Computed values

The point defect Pd(In) in AlAs4In3 (P-43m, No. 215) (alloy with an ordered atomic arrangement) was studied in r2SCAN+rVV10 (remark: this charge state isn't settled), where its shortest Pd–As separation, defect charge +1 equals 2.44 Å, its displacement of Pd from the lattice site in charge state +1 equals 0.08 Å, its shortest Pd–As separation, defect charge -1 equals 2.46 Å and its displacement of Pd from the lattice site in charge state -1 equals 0.01 Å.